{"compound": "otherwise hydrogen-saturated 2×1 silicon (001) surface", "system": "band of the antisymmetric stretch of H bonded to Ge and Si (one mode per cell) at the reacting site after the step Cl* + H* → HCl(g) (with both atoms from the first of two neighbouring top atoms that aren't dimerised (SiH-Cl and GeH-H); each site atom also has an outer H), 2.4 nm² surface cell", "method": "rev-vdW-DF2", "remark": "the product may have lower forms", "ω_harm [1/cm]": 1410}
{"compound": "4H-SiC", "space_group": "#186", "system": "C_i-O_i pair, 4H polytype, charge 0, C1 symmetry, local vibrational mode: the 2nd highest of 6", "method": "HSE06 at r2SCAN's lattice", "harmonic vibrational wavenumber [1/cm]": 1112}